* ordered Al0.75In0.25N (space group Cm, #8): SCAN (remark: doubtful: it includes the strain energy of another functional's geometry) formation energy per atom -1.22 eV atom⁻¹
* TiNbN2 (space group P-6m2): DFT (PBEsol) (remark: doubtful: it includes the strain energy of another functional's geometry) formation energy per atom -1.70 eV atom⁻¹
* Hf2Si (space group I4/mcm, #140): MACE-MPA-0 (machine-learned potential) formation energy per atom -0.74 eV atom⁻¹; vs observed: formation enthalpy = -190 kJ/mol, or -0.65 eV/atom (298 K)
* ordered Zr0.5Ti0.5O2 (space group P2/c, #13): DFT (PBE) formation energy per atom -3.28 eV atom⁻¹; vs observed: Zr0.5Ti0.5O2 (Pbcn): formation enthalpy = -3.4964 eV/atom (298 K)
* HfSSe (space group Cm): PET-OMat-S+D3(BJ) (machine-learned potential) formation energy per atom -1.52 eV atom⁻¹
* Co3Ni2Si10 (space group C2/m): r²SCAN+rVV10 (remark: doubtful: it includes the strain energy of another functional's geometry) formation energy per atom -0.45 eV atom⁻¹
* AsB (space group P63/mmc, #194), ultrathin sheet, 1 layer: rev-vdW-DF2 formation energy per atom 0.52 eV atom⁻¹
* BaSr3H6N2Se12 (space group P-6): PET-MAD-S 1.6+D3(BJ) (machine-learned potential) formation energy per atom -0.58 eV atom⁻¹
* CaO6RuSrTi (space group Pmmm, #47): SevenNet-l3i5 (machine-learned potential) formation energy per atom -2.42 eV atom⁻¹
* ordered W0.5Mo0.5O3 (space group P21/m, #11): r2SCAN meta-GGA (remark: doubtful: it includes the strain energy of another functional's geometry) formation energy per atom -2.14 eV atom⁻¹
* GaBAsSb (space group R3m): PBE+D3(BJ) (remark: doubtful: it includes the strain energy of another functional's geometry) formation energy per atom 0.08 eV atom⁻¹
* ordered NiGe0.5Si0.5 (space group P21/m, #11): DFT-LDA (remark: doubtful: it includes the strain energy of another functional's geometry) formation energy per atom -0.47 eV atom⁻¹